Computed values

Within HISS, the point defect Cd_Ir in iridium(IV) oxide (IrO2) [Pa-3, No. 205] (12.5% Cd doping) is found to have a density of states within about 0.4 eV of the Fermi level of 0.315 states/eV per atom.
ZrTi3N4H4 [I4mm] was studied in MS0 (remark: doubtful: it includes the strain energy of another functional's geometry), where its formation energy equals -0.8 eV/atom.
A (11-20) slab of Mg6Pd2Cu [P-3m1, No. 164] (film thickness 6.9 Å) was studied in optB88-vdW, where its work function equals 4.1 eV.
Sn2SbTe4 [Fdd2, No. 43] was studied in SevenNet-0 (machine-learned potential), where its formation energy equals -0.2 eV/atom.
Within DFT (LDA), the point defect H_i[0] in alpha-niobium(IV) oxide [I41/a, No. 88] (in the oxygen-rich limit, using a cell of 48 atoms) (remark: doubtful: it includes the strain energy of another functional's geometry) is found to have a formation energy of 0.2 eV.
Within PBEsol+U, the (100) surface of H2MnOCl2 [Pnma] (13.3 Å film) is found to have an electron affinity of 2.2 eV.
The point defect Si_Al (next to 4 Al, 2 Nb and 6 Ti) in Ti5NbAl6 [Immm, No. 71] (1/18 substitution) was studied in r2SCAN+D3(BJ), where its density of states within about 0.4 eV of the Fermi level equals 0.667 states/eV per atom.
Within HISS, Al4CO4 [Cmc21] is found to have a calculated widest gap near the Fermi level of 5.934 eV and a calculated gap between filled and empty levels of 5.934 eV.
Within DFT-PBEsol, Y2Si3 [C2/m, No. 12] is found to have a volume of 19 Å³/atom.
A thin (100)-oriented layer of SrMnRhGe2 (approximately 8 Å thick) was studied in DFT-PBEsol, where its net magnetic moment equals 0.6 μB/atom.
The point defect V_Mn[0] in MnAu2Al [P4/mmm, No. 123] (32-atom supercell) was studied in r2SCAN+rVV10 (remark: not the ground state), where its density of states within about 0.4 eV of the Fermi level equals 0.387 states/eV per atom, its spin polarisation near the Fermi level equals -24.86 %, its net spin moment of the cell equals 29.87 μB and its largest spin moment on one atom equals 4.307 μB.
N substituting for P in LiMnPO5 [P-1] (1 in 4) was studied in r2SCAN+rVV10, where its net spin moment of the cell equals 0.000 μB and its largest spin moment on one atom equals 2.403 μB.
The point defect Mn_Mg (next to 4 Mg and 12 Zn) in Mg3IrZn8 [P3m1, No. 156] (1/9 substitution) was studied in DFT-r2SCAN, where its density of states within about 0.4 eV of the Fermi level equals 0.239 states/eV per atom, its spin polarisation near the Fermi level equals -14.85 %, its net spin moment of the cell equals 2.448 μB and its largest spin moment on one atom equals 3.958 μB.
LiAg3Cl4 [I-42m] was studied in DFT-HSE06, where its onset of strong absorption (10 per μm) equals 5.602 eV, its reflectance at 589 nm equals 7.239 %, its refractive index at 589 nm equals 1.736, its extinction coefficient at 589 nm equals 0.000, its refractive index at 193 nm equals 1.929 and its extinction coefficient at 193 nm equals 0.244.
Within DFT-PBEsol, a neutral Sb vacancy (next to 2 Al and 4 In) in In3AlSb4 [P-1] (32-atom cell) is found to have a density of states within about 0.4 eV of the Fermi level of 0.497 states/eV per atom.
Within DFT-HSE06, ZrAg4 [C2/m, No. 12] is found to have a volume of 18 Å³/atom.
The point defect Ga_Si in TaVSi [Pnma, No. 62] (1/8 substitution) was studied in DFT-r2SCAN, where its density of states within about 0.4 eV of the Fermi level equals 0.384 states/eV per atom.
The point defect Au_In in Ni3Sn-type Ti3In (1/6 substitution) was studied in DFT-r2SCAN, where its density of states within about 0.4 eV of the Fermi level equals 1.191 states/eV per atom.
A (100) slab of NbCoP [Pnma, No. 62] (film thickness 9.1 Å) was studied in HSEsol, where its work function equals 4.8 eV.
Within PBEsol+DMFT, a thin (110)-oriented layer of Ir2Co (≈9-Å-thick layer, film plane {100} in the underlying cubic frame, outermost Co exchanged for Fe) is found to have a largest lasting moment of a d shell in the paramagnet of 2.140 μB and a largest instantaneous moment of a d shell of 2.558 μB.
The point defect Ga_In in Cs2InCl5 [I4mm, No. 107] (1/4 substitution) was studied in DFT-r2SCAN, where its lattice constant a equals 7.669 Å, its lattice constant c equals 9.761 Å, its mean distance from the doped site to its 5 nearest neighbours equals 2.310 Å and its change in volume per atom equals -1.412 %.
Within DFT-r2SCAN, HfZr2ZnO [Cmc21, No. 36] is found to have a calculated band gap of 0.0 eV.
Within BLYP, the point defect Sb_P (site 3 of 3) in In7NP6 [Cm, No. 8] (1/12 substitution) (remark: doubtful: it includes the strain energy of another functional's geometry) is found to have a substitution energy of 0.6 eV.
Within MS0, the (110) surface of Mg5Hf3 [P4/mmm] (11.0 Å film) (remark: doubtful: it includes the strain energy of another functional's geometry) is found to have a surface energy of 1.2 J/m2.
Hf2TiVO8 [Pmmm, No. 47] was studied in DFT (LDA), where its density of states within about 0.4 eV of the Fermi level equals 0.245 states/eV per atom, its spin polarisation near the Fermi level equals 94.87 % and its largest spin moment on one atom equals 0.978 μB.
Ga5P2AsSb2 [Imm2, No. 44] was studied in SG4 (remark: doubtful: it includes the strain energy of another functional's geometry), where its formation energy equals -0.2 eV/atom.
A (100) slab of tricopper germanide (Cu3Ge) [I4/mmm, No. 139] (film thickness 11.0 Å) was studied in DFT-PBEsol, where its surface energy equals 1.4 J/m2.
Within DFT-r2SCAN, Au substituting for Zn (site 2 of 4) in HgZn2SeTe2 [P3m1] (1 in 12) is found to have a lattice constant a of 4.316 Å, a lattice constant c of 21.38 Å, a mean distance from the doped site to its 4 nearest neighbours of 2.704 Å and a change in volume per atom of 0.022 %.
A thin (001)-oriented layer of CoNi2Al2 (roughly 7 angstroms thick, using the ordered phase's crystallographic axes, outermost nickel atoms replaced by silver) was studied in HSE12s, where its calculated band gap equals 0.0 eV.
Mn4Pt2CuAg [C222, No. 21] was studied in DFT-PBEsol (remark: not the ground state), where its volume equals 14 Å³/atom.
Within DFT-HSE06, Rb2CaSn2Se4 [C2/m, No. 12] is found to have a calculated band gap of 1.2 eV.
The point defect Vac_V[0] in MgVRu2 [P4/mmm, No. 123] (32-atom host supercell, chemical potentials taken from the elemental phases) was studied in r2SCAN+rVV10, where its formation energy equals 4.6 eV.